## interstitial H near the interface of SiO2 on relaxed Si0.25Ge0.75(001), distance to interface 2 = 2.8 Å, in a-SiO2, CN(Ge) = 1 at q = +1, CN(H) = 1 at q = -1
HISS results
remark: one site in one model; shallow levels aren't counted; the defect moves or rebonds away from this site; its depth differs with its charge
q(E_F = E_VBM), Si0.25Ge0.75: 1 e
stable charge state for the Fermi level at the Si0.25Ge0.75 conduction band minimum: -1 e